Computed values

Q: What does r2SCAN+rVV10 give for Tl3Hg2ScO3 (space group No. 11)?
A: The formation energy from the elements is -1.40 eV/atom.

Task: estimate the r2SCAN meta-GGA result for U4C2N (space group No. 166).
Answer: formation energy from the elements -0.61 eV/atom

Q: What does r2SCAN+rVV10 give for NaRh2P2 (space group No. 62)?
A: The D_calc is 5.26 g cm⁻³, the energy relative to competing phases is 57 meV atom⁻¹, the cohesive energy is 4.69 eV/atom and the density of states at the Fermi energy is 0.28 per eV per atom.

Q: What does HSE06 hybrid DFT give for Cs2InGaBr6 (space group No. 225)?
A: The computed bandgap is 0.76 eV.

Task: estimate the r2SCAN+rVV10 result for K2Zn(CO3)2 (space group No. 166).
Answer: formation energy from the elements -1.80 eV/atom

Q: What does the learned potential PET-MAD, at its own relaxed structure and not DFT's give for IrZnGe (space group P4/nmm)?
A: The volume after relaxation with a machine learning potential is 15.80 Å³ per atom, the ML-potential energy of formation for structures optimised with the same potential is -0.295 eV/atom and the ΔE_MLIP vs. competing phases (all phases MLIP-relaxed) is 15 meV atom⁻¹.

Task: estimate the r2SCAN+U result for NaNiF6 (space group R-3).
Answer: V/N 12.2 Å³ per atom

Q: What does r2SCAN meta-GGA give for LaMg2Ag (space group No. 166)?
A: The V/N is 24.8 Å³ per atom.

Task: estimate the DFT (PBEsol) result for Li2Th3Sb2O4 (space group No. 139).
Answer: D_calc 8.54 g cm⁻³

Q: What does HSE06 hybrid DFT give for CaZnOTe (space group No. 186)?
A: The computed smallest valence-to-conduction band separation at the same k-point is 2.43 eV, the D_calc is 4.78 g cm⁻³ and the energy relative to competing phases is 117 meV atom⁻¹.

Task: estimate the r2SCAN+rVV10 result for Ni3Ga (space group Pm-3m).
Answer: net magnetization 0.24 Bohr magnetons per atom
In experiments on Ni3Ga (Pm-3m), the saturation moment per atom is 0.122 μB (doped with 1 at.% Fe; printed per Fe atom, magnetization).

Task: estimate the HSEsol result for Li2CaAs2 (space group No. 139).
Answer: formation energy from the elements -0.91 eV/atom